Calculated properties

Task: estimate the ωB97M-V//ωB97X-D3(BJ) result for the exchange reaction GaF<sub>3</sub>(g) + AlH(CH<sub>3</sub>)<sub>2</sub>(g) → GaHF<sub>2</sub>(g) + Al(CH<sub>3</sub>)<sub>2</sub>F(g) (remark: not checked against measurements).
Answer: reaction enthalpy ΔH<sub>r</sub> (298 K) -145.8 kJ mol⁻¹, Δ<sub>r</sub>G(100 °C, 1 bar) -149.0 kJ mol⁻¹, Δ<sub>r</sub>G(200 °C, 1 bar) -149.8 kJ mol⁻¹, Δ<sub>r</sub>G(300 °C, 1 bar) -150.7 kJ mol⁻¹ and Δ<sub>r</sub>G(400 °C, 1 bar) -151.5 kJ mol⁻¹

Task: estimate the ωB97M-V//PBE0-D3(BJ) result for the gas-phase reaction TiCp(OiPr)3 → TiCp(OH)(OiPr)2 + propene (remark: not checked against measurements).
Answer: ΔrH(298 K) 72.4 kJ mol⁻¹, reaction free energy at 298 K and 1 bar 19 kJ mol⁻¹, reaction free energy at 500 K and 1 bar -20 kJ mol⁻¹ and reaction free energy at 700 K and 1 bar -59 kJ mol⁻¹

Task: estimate the PBE0-D3(BJ) result for the gas-phase reaction SbH3 + NH3 → SbH2(NH2) + H2 (remark: not checked against measurements).
Answer: ΔrH(298 K) 41.3 kJ mol⁻¹ and ΔS<sub>rxn</sub> at 298 K and 1 bar -10 J/(mol K)

Task: estimate the PBE0-D3(BJ) result for the gas-phase reaction Al(CH3)ClF → AlClF + CH3 (remark: not checked against measurements).
Answer: heat of reaction, ΔH, at 298 K 340.3 kJ mol⁻¹ and ΔS<sub>rxn</sub> (298 K, 1 bar) 147 J/(mol K)